DFT results

Crystal, Symmetry, Method, DOS_bulk(E_F) [states/(eV atom)]
Mo₂N, "I4₁/amd, no. 141", PBEsol + non-self-consistent spin-orbit coupling on rescaled r2SCAN geometries, 0.723
Pd2Si, P-62m, PBEsol on rescaled r2SCAN geometries, 0.198